First-principles data

Task: estimate the r2SCAN+rVV10 with HSE06 band edges result for an As monovacancy in monoclinic Sn2Mg2As3P in C2, #5 (Wyck. 2a, frac. coords. 0 0.26 0).
Answer: emission FWHM at room temperature for hole capture in charge state -1 0.27 eV

Q: What does r2SCAN with HSE06 band edges give for S on the N site in monoclinic VSr2N3 in C2/c, #15 (crystallographic site 8f, atomic coordinates (0.22, 0.34, 0.37)) (remark: further charges may be stable)?
A: The emission FWHM at room temperature for hole capture in charge state 0 is 0.46 eV.

Q: What does DFT-HSE06 give for C on the N site in wurtzite AlN in P63mc, #186?
A: The spectral width of the emission at room temperature (e⁻ capture, initial q = 0) is 0.66 eV.

Task: estimate the r2SCAN+rVV10 with HSE06 band edges result for a Se monovacancy in tetragonal Sr4Se3S in P4/mmm, #123 (on the 1c site with fractional coordinates (0.5, 0.5, 0)) (remark: further charges may be stable).
Answer: spectral width of the emission at room temperature (e⁻ capture, initial q = +2) 0.39 eV